DFT results

r²SCAN predicts that an O atom (bonded to 2 In and 1 Ga; 2.88 Å from the defect) at interstitial H (charge -1; as H on metal; nearest metals In at 1.8 Å, Ga at 2.7 Å, In at 2.8 Å, Ga at 2.9 Å and Ga at 3.1 Å) in a-InGaO (In:Ga = 1:1) (remark: such values missed their lab check; a learned potential made the glass; usually not the lowest form at this charge) has a quadrupole coupling C_Q of ¹⁷O of 5.74 MHz and a field-gradient asymmetry η of 0.04.
r²SCAN predicts that an O atom (bonded to 1 In and 2 Zn; 2.52 Å from the defect) at interstitial H (charge -1; as H on metal; nearest metals Ga at 1.5 Å, Zn at 2.5 Å, In at 2.5 Å, Ga at 3.0 Å and Zn at 3.4 Å) in amorphous In-Ga-Zn-O (In:Ga:Zn = 1:3:2) (remark: such values missed their lab check; a learned potential made the glass; usually not the lowest form at this charge) has a quadrupole coupling C_Q of ¹⁷O of 5.25 MHz and a field-gradient asymmetry η of 0.23.
HSE06 on r2SCAN geometries predicts that an O atom (bonded to 3 In and 1 Zn; to 2 In, 1 Ga and 1 Zn without the defect; 2.38 Å from the defect) at an O vacancy holding two H (charge +2; as one H on metal and a hydroxyl; the missing O was bonded to 3 Zn; nearest metals Zn at 1.8 Å, Zn at 2.2 Å, Zn at 2.5 Å, Zn at 3.2 Å and In at 3.7 Å) in a-InGaZnO4 model prepared by cooling at 270 K/ps (remark: such values missed their lab check; a learned potential made the glass) has a quadrupole coupling C_Q of ¹⁷O of 4.10 MHz.
LAK on r2SCAN geometries predicts that an O atom (bonded to 1 Ga and 2 Zn at 1.83 to 2.00 Å) in amorphous In-Ga-Zn-O (In:Ga:Zn = 4:2:3) (quenched sample no. 5, free of defects) (remark: such values missed their lab check; a learned potential made the glass) has a quadrupole coupling C_Q of ¹⁷O of 3.92 MHz.
r²SCAN gives an O atom (bonded to 3 In; 3.67 Å from the defect) at interstitial H (charge +1; as a hydroxyl; nearest metals In at 2.6 Å, In at 2.6 Å, In at 2.9 Å, In at 3.0 Å and In at 3.2 Å) in a-In2O3 (remark: such values missed their lab check; a learned potential made the glass; the sign means little, as η is near 1) a quadrupole coupling C_Q of ¹⁷O of -3.98 MHz and a field-gradient asymmetry η of 0.98.
r2SCAN with semicore states gives an O atom (bonded to 3 In at 2.02 to 2.14 Å) in amorphous In-Ga oxide (In:Ga = 2:1) (defect-free, quenched sample 2) (remark: such values missed their lab check; a learned potential made the glass) a quadrupole coupling C_Q of ¹⁷O of 6.21 MHz.
HSE06 on r2SCAN geometries predicts that an O atom (bonded to 3 Ga; 3.97 Å from the defect) at an O vacancy holding one H (charge +1; as H on metal; the missing O was bonded to 4 Ga; nearest metals Ga at 1.8 Å, Ga at 2.1 Å, Ga at 2.2 Å, Ga at 2.3 Å and Ga at 3.4 Å) in amorphous Ga2O3 (remark: such values missed their lab check; a learned potential made the glass) has a quadrupole coupling C_Q of ¹⁷O of 5.57 MHz.
r²SCAN gives an O atom (bonded to 1 In and 2 Ga; 2.36 Å from the defect) at interstitial H (charge +1; as a hydroxyl; nearest metals In at 2.4 Å, Ga at 2.5 Å, In at 2.6 Å, Ga at 3.0 Å and Ga at 3.4 Å) in amorphous In-Ga oxide (In:Ga = 1:5) (remark: such values missed their lab check; a learned potential made the glass) a quadrupole coupling C_Q of ¹⁷O of 5.43 MHz and a field-gradient asymmetry η of 0.11.
r2SCAN with semicore states gives an O atom (bonded to 2 In and 1 Zn at 1.87 to 2.17 Å) in a-InZnO (In:Zn = 2:1) (quenched sample no. 1, free of defects) (remark: such values missed their lab check; a learned potential made the glass) a quadrupole coupling C_Q of ¹⁷O of 5.19 MHz.
LAK on r2SCAN geometries gives an O atom (bonded to 1 In, 1 Ga and 1 Zn at 1.83 to 2.10 Å) in amorphous In-Ga-Zn-O (In:Ga:Zn = 3:1:1) (quenched sample no. 1, free of defects) (remark: such values missed their lab check; a learned potential made the glass) a quadrupole coupling C_Q of ¹⁷O of 4.10 MHz.
r²SCAN predicts that an O atom (bonded to 2 In, 1 Ga and 1 Zn; 2.82 Å from the defect) at an O vacancy holding one H (charge +1; as H on metal; the missing O was bonded to 1 In, 1 Ga and 1 Zn; nearest metals Ga at 1.6 Å, In at 2.1 Å, Zn at 2.4 Å, Zn at 3.2 Å and Zn at 3.3 Å) in amorphous In-Ga-Zn oxide (In:Ga:Zn = 1:1:2) (remark: such values missed their lab check; a learned potential made the glass) has a quadrupole coupling C_Q of ¹⁷O of -2.03 MHz and a field-gradient asymmetry η of 0.70.
r²SCAN gives an O atom (bonded to 1 In and 3 Zn at 1.91 to 2.18 Å) in a-InZnO (In:Zn = 1:1) (quenched sample no. 3, free of defects) (remark: such values missed their lab check; a learned potential made the glass) a quadrupole coupling C_Q of ¹⁷O of 1.92 MHz and a field-gradient asymmetry η of 0.48.
HSE06 on r2SCAN geometries gives an O atom (bonded to 2 Ga and 1 Zn at 1.83 to 2.28 Å) in amorphous In-Ga-Zn-O (In:Ga:Zn = 1:2:1) (quenched sample no. 2, free of defects) (remark: such values missed their lab check; a learned potential made the glass; the sign means little, as η is near 1) a quadrupole coupling C_Q of ¹⁷O of 4.33 MHz.
LAK on r2SCAN geometries predicts that an O atom (bonded to 1 In and 3 Zn; to 1 In and 4 Zn without the defect; 3.40 Å from the defect) at an O vacancy holding one H (charge -1; as H on metal; the missing O was bonded to 4 Zn; nearest metals Zn at 1.3 Å, Zn at 1.7 Å, Zn at 1.7 Å, Zn at 2.8 Å and In at 3.3 Å) in a-InZnO (In:Zn = 1:3) (remark: such values missed their lab check; a learned potential made the glass; it may ionize in a larger cell; metals trap two of the electrons, and in HSE06 such forms are almost never as stable as charge +1; includes a lasting rearrangement of the glass) has a quadrupole coupling C_Q of ¹⁷O of 4.95 MHz.
r²SCAN predicts that an O atom (bonded to 1 Ga and 2 Zn at 1.79 to 1.93 Å) in a-GaZnO (Ga:Zn = 1:2) (quenched sample no. 2, free of defects) (remark: such values missed their lab check; a learned potential made the glass) has a quadrupole coupling C_Q of ¹⁷O of 4.66 MHz and a field-gradient asymmetry η of 0.45.
LAK on r2SCAN geometries predicts that an O atom (bonded to 2 Ga and 1 Zn at 1.86 to 2.04 Å) (the lower in coupling of 2 such) in a-GaZnO (Ga:Zn = 5:1) (quenched sample no. 2, free of defects) (remark: such values missed their lab check; a learned potential made the glass) has a quadrupole coupling C_Q of ¹⁷O of 4.97 MHz.
r²SCAN predicts that an O atom (bonded to 3 In and 1 Zn; 2.87 Å from the defect) at interstitial H (charge -1; as H on metal; nearest metals In at 1.8 Å, In at 1.9 Å, Zn at 3.1 Å, In at 3.3 Å and Ga at 3.3 Å) in amorphous In-Ga-Zn oxide (In:Ga:Zn = 4:1:1) (remark: such values missed their lab check; a learned potential made the glass; usually not the lowest form at this charge) has a quadrupole coupling C_Q of ¹⁷O of -1.59 MHz and a field-gradient asymmetry η of 0.71.
HSE06 on r2SCAN geometries predicts that an O atom (neighbours Ga at 1.83 Å (which has 4 O), Zn at 2.06 Å (4 O), In at 2.14 Å (5 O), Zn at 2.16 Å (5 O); 2.58 Å from the defect) at an O vacancy (charge +2; the missing O was bonded to 2 In and 1 Ga; nearest metals In at 2.2 Å, Ga at 2.3 Å, In at 2.6 Å, In at 3.0 Å and Ga at 3.4 Å) in amorphous In-Ga-Zn-O (In:Ga:Zn = 3:2:1) (remark: such values missed their lab check; a learned potential made the glass) has a quadrupole coupling C_Q of ¹⁷O of 2.70 MHz and a field-gradient asymmetry η of 0.61.
r²SCAN gives an O atom (bonded to 2 Ga and 2 Zn; 3.81 Å from the defect) at an O vacancy holding one H (charge -1; as H on metal; the missing O was bonded to 3 Ga; nearest metals Ga at 1.4 Å, Ga at 1.6 Å, Ga at 2.2 Å, Ga at 3.4 Å and Zn at 3.4 Å) in a-GaZnO (Ga:Zn = 2:1) (remark: such values missed their lab check; a learned potential made the glass; metals trap two of the electrons, and in HSE06 such forms are almost never as stable as charge +1) a quadrupole coupling C_Q of ¹⁷O of 3.76 MHz and a field-gradient asymmetry η of 0.71.
HSE06 on r2SCAN geometries gives an O atom (bonded to 1 In, 1 Ga and 2 Zn; 2.97 Å from the defect) at an O vacancy holding one H (charge +1; as H on metal; the missing O was bonded to 1 Ga and 2 Zn; nearest metals Ga at 1.9 Å, Zn at 2.0 Å, Zn at 2.8 Å, Zn at 3.0 Å and Zn at 3.3 Å) in amorphous In-Ga-Zn oxide (In:Ga:Zn = 2:1:1) (remark: such values missed their lab check; a learned potential made the glass; the sign means little, as η is near 1) a quadrupole coupling C_Q of ¹⁷O of 2.82 MHz.
r²SCAN predicts that an O atom (bonded to 1 In and 2 Zn at 1.90 to 2.07 Å) in amorphous In-Ga-Zn-O (In:Ga:Zn = 1:1:4) (quenched sample no. 4, free of defects) (remark: such values missed their lab check; a learned potential made the glass) has a quadrupole coupling C_Q of ¹⁷O of 4.75 MHz and a field-gradient asymmetry η of 0.53.
LAK on r2SCAN geometries predicts that an O atom (bonded to 2 In, 1 Ga and 1 Zn at 1.88 to 2.31 Å) in amorphous In-Ga-Zn oxide (In:Ga:Zn = 5:1:6) (defect-free, quenched sample 4) (remark: such values missed their lab check; a learned potential made the glass) has a quadrupole coupling C_Q of ¹⁷O of -2.31 MHz.